DFT results

- Mg2BO3F [Pnma]: r2SCAN meta-GGA shear modulus 65 GPa, Young's modulus 167 GPa
- Pd4Hf3Ge4 [Immm]: r2SCAN meta-GGA shear modulus 71 GPa, Young's modulus 187 GPa